Computed values

Q: What does ωB97M-V/SMD//B3LYP-D4 give for the aqueous-phase oxidation of Si(GeH$_{3}$)(OH)$_{2}$-GeH$_{3}$ (a model cluster for SiGe) with H$_{2}$O$_{2}$ at the Si-Ge bond (etchant conc. 1 M, 2 added explicit waters, alternate to the lowest path located, single-step oxidation mechanism) (remark: this method missed its lab check; ωB97M-V's barriers for Ge and SiGe are far above those from measured etch rates)?
A: The Gibbs energy barrier at 25 °C (largest rise from the reactants or any minimum reached first) is 106.3 kJ/mol.

Task: estimate the PBE0-D3(BJ)/SMD//B3LYP-D4 result for the aqueous reaction TiF$_{3}$-OSi(OH)$_{3}$ + F⁻ (Ti–O cleavage, Ti silicate cluster model) (3 additional explicit water molecules, 1 M etchant, pathway in which the metal first binds the incoming group) (remark: this method missed its lab check; the metal has fewer neighbors than in many solids, so may react far more easily than its film; the metal may hold too few waters; ωB97M-V's barriers on metals are below measured ones; forms with a further bridge, which can be much lower, were left out).
Answer: Gibbs energy barrier at 25 °C (largest rise from the reactants or any minimum reached first) 38.1 kJ/mol and log10 of the Eyring rate per bond in s⁻¹ (25 °C, 1 mol/L of etchant) 6.1

Q: What does ωB97M-V/SMD//B3LYP-D4 give for aqueous-phase Si–H bond scission by H2O with NH$_{3}$ assistance in the Si model cluster SiH$_{2}$(SiH$_{3}$)-H (with 3 extra explicit water molecules and 1 M etchant, via an associative route) (remark: this method missed its lab check)?
A: The Gibbs energy barrier at 25 °C (largest rise from the reactants or any minimum reached first) is 92.4 kJ/mol, the log10 of the Eyring rate per bond in s⁻¹ (25 °C, 1 mol/L of etchant) is -3.4 and the log10 of the second-order Eyring rate constant per bond in L mol⁻¹ s⁻¹ (25 °C, dilute limit) is -3.4.

Q: What does PBE0-D3(BJ)/SMD//B3LYP-D4 give for OH⁻-induced cleavage of the Si-C bond of SiF$_{3}$-CH$_{2}$Cl in water (cluster model of an as-deposited or plasma-treated low-k film) (with 3 extra explicit water molecules and 1 M etchant, via an associative route) (remark: this method missed its lab check)?
A: The Gibbs energy barrier at 25 °C (largest rise from the reactants or any minimum reached first) is 123.9 kJ/mol and the log10 of the Eyring rate per bond in s⁻¹ (25 °C, 1 mol/L of etchant) is -8.9.

Q: What does r²SCAN-D4/SMD//B3LYP-D4 give for the reaction of the HF$_{2}$⁻ anion with Sn(OH)$_{3}$–OSn(OH)$_{3}$ (model compound for SnO$_{2}$) that cleaves the Sn–O linkage in water (4 additional explicit water molecules, 1 M etchant, pathway in which the metal first binds the incoming group) (remark: this method missed its lab check; the metal has fewer neighbors than in many solids, so may react far more easily than its film; the metal may hold too few waters; ωB97M-V's barriers on metals are below measured ones; forms with a further bridge, which can be much lower, were left out)?
A: The Gibbs energy barrier at 25 °C (largest rise from the reactants or any minimum reached first) is 55.1 kJ/mol and the log10 of the Eyring rate per bond in s⁻¹ (25 °C, 1 mol/L of etchant) is 3.1.

Task: estimate the LC-ωPBE-D3(BJ)/SMD//B3LYP-D4 result for the hydrolysis of the Si–C bond in Si(OH)$_{3}$-CH$_{2}$SiH$_{3}$ (a cluster model of SiC or SiCO) by water in aqueous solution (6 further explicit waters, in pure water, a second alternative to the lowest path found, direct path with no adduct) (remark: this method missed its lab check).
Answer: Gibbs energy barrier at 25 °C (largest rise from the reactants or any minimum reached first) 193.0 kJ/mol

Task: estimate the LC-ωPBE-D3(BJ)/SMD//B3LYP-D4 result for the aqueous cleavage of the Sn-O bond of Sn(OH)-OSnOH (a cluster model of SnO) by OH⁻ (3 further explicit waters, etchant at 1 mol/L, hydrolysis) (remark: this method missed its lab check; rough, as its top isn't a saddle; the metal has fewer neighbors than in many solids, so may react far more easily than its film; the metal may hold too few waters; ωB97M-V's barriers on metals are below measured ones; forms with a further bridge, which can be much lower, were left out).
Answer: Gibbs energy barrier at 25 °C (largest rise from the reactants or any minimum reached first) 29.2 kJ/mol and log10 of the Eyring rate per bond in s⁻¹ (25 °C, 1 mol/L of etchant) 7.7

Q: What does ωB97M-V/C-PCM//B3LYP-D4 give for the cleavage of the Si–Si bond in the Si cluster model Si(SiH$_{3}$)F$_{2}$-SiH$_{3}$ by aqueous HF$_{2}$⁻ (with 2 extra explicit water molecules and 1 M etchant, via an associative route) (remark: this method missed its lab check)?
A: The Gibbs energy barrier at 25 °C (largest rise from the reactants or any minimum reached first) is 60.4 kJ/mol and the log10 of the Eyring rate per bond in s⁻¹ (25 °C, 1 mol/L of etchant) is 2.2.

Task: estimate the ωB97M-V/C-PCM//B3LYP-D4 result for the aqueous-phase Si–O bond-breaking reaction between H$_{3}$PO$_{4}$ and Si(OH)$_{3}$-OH (with 2 extra explicit water molecules and 1 M etchant, via an associative route) (remark: this method missed its lab check).
Answer: Gibbs energy barrier at 25 °C (largest rise from the reactants or any minimum reached first) 50.4 kJ/mol and log10 of the Eyring rate per bond in s⁻¹ (25 °C, 1 mol/L of etchant) 4.0

Task: estimate the r²SCAN-D4/SMD//B3LYP-D4 result for the aqueous cleavage of the Ge-F bond of Ge(OH)3-F by HF (3 further explicit waters, etchant at 1 mol/L, associative path) (remark: this method missed its lab check).
Answer: Gibbs energy barrier at 25 °C (largest rise from the reactants or any minimum reached first) 27.0 kJ/mol and log10 of the Eyring rate per bond in s⁻¹ (25 °C, 1 mol/L of etchant) 8.1

Task: estimate the DLPNO-CCSD(T)/CBS//B3LYP-D4 plus ωB97M-V/SMD solvation result for the SiF$_{3}$-NHSiH$_{3}$ + H2O reaction in aqueous solution (Si–N cleavage, silicon nitride cluster model) (no additional explicit H2O molecules, 1 mol/L etchant, associative route) (remark: this method missed its lab check; ωB97M-V's Si-N barriers are far below those from measured etch rates).
Answer: Gibbs energy barrier at 25 °C (largest rise from the reactants or any minimum reached first) 116.0 kJ/mol and log10 of the Eyring rate per bond in s⁻¹ (25 °C, in pure water) -7.5

Q: What does ωB97M-V/C-PCM//B3LYP-D4 give for the cleavage of the Hf–O bond by H$_{2}$O$_{2}$ (O–O bond retained) in water for the Hf(OH)F$_{2}$-OHf(OH)$_{3}$ cluster model of HfO$_{2}$ (3 additional explicit water molecules, 1 M etchant, pathway in which the metal first binds the incoming group) (remark: this method missed its lab check; the metal has fewer neighbors than in many solids, so may react far more easily than its film; the metal may hold too few waters; ωB97M-V's barriers on metals are below measured ones; forms with a further bridge, which can be much lower, were left out)?
A: The Gibbs energy barrier at 25 °C (largest rise from the reactants or any minimum reached first) is 74.2 kJ/mol and the log10 of the Eyring rate per bond in s⁻¹ (25 °C, 1 mol/L of etchant) is -0.2.

Q: What does LC-ωPBE-D3(BJ)/SMD//B3LYP-D4 give for aqueous-phase scission of the aluminum–nitrogen bond in Al(OH)$_{2}$(H$_{2}$O)-NH$_{2}$ (a molecular model for AlN) by HBr (alternative to the most favorable pathway found, direct with no intermediate adduct, 3 additional explicit H₂O, 1 M preformed etchant complex) (remark: this method missed its lab check; the metal has fewer neighbors than in many solids, so may react far more easily than its film; the metal may hold too few waters; ωB97M-V's barriers on metals are below measured ones)?
A: The Gibbs energy barrier at 25 °C (largest rise from the reactants or any minimum reached first) is 55.5 kJ/mol.

Q: What does LC-ωPBE-D3(BJ)/SMD//B3LYP-D4 give for the aqueous cleavage of the Si-C bond of Si(OSiH3)2(OH)-CH3 (a cluster model of a low-k organosilicate) by NH2O⁻ (3 further explicit waters, etchant at 1 mol/L, associative path) (remark: this method missed its lab check; B3LYP-D4 and ωB97M-V disagree, so the saddle may be misplaced)?
A: The Gibbs energy barrier at 25 °C (largest rise from the reactants or any minimum reached first) is 151.8 kJ/mol and the log10 of the Eyring rate per bond in s⁻¹ (25 °C, 1 mol/L of etchant) is -13.8.

Q: What does ωB97M-V/SMD//B3LYP-D4 give for the aqueous cleavage of the Si-Sn bond of SiH2(OH)-SnH3 (a cluster model of SiGeSn) by F⁻ (3 further explicit waters, etchant at 1 mol/L, associative path) (remark: this method missed its lab check; rough, as its top isn't a saddle)?
A: The Gibbs energy barrier at 25 °C (largest rise from the reactants or any minimum reached first) is 35.0 kJ/mol, the log10 of the Eyring rate per bond in s⁻¹ (25 °C, 1 mol/L of etchant) is 6.7 and the log10 of the second-order Eyring rate constant per bond in L mol⁻¹ s⁻¹ (25 °C, dilute limit) is 6.7.

Task: estimate the PBE0-D3(BJ)/SMD//B3LYP-D4 result for the aqueous cleavage of the Si-O bond of Si(CH$_{2}$CH$_{2}$CF$_{3}$)(OH)$_{2}$-OSiH$_{3}$ (a cluster model of a low-k film or a silane's monolayer) by HF with H$_{3}$O⁺ (with 3 extra water molecules treated explicitly, 1 mol L⁻¹ preassembled etchant, via an associative pathway) (remark: this method missed its lab check).
Answer: Gibbs energy barrier at 25 °C (largest rise from the reactants or any minimum reached first) 75.3 kJ/mol and log10 of the Eyring rate per bond in s⁻¹ (25 °C, 1 mol/L of preassociated etchant) -0.4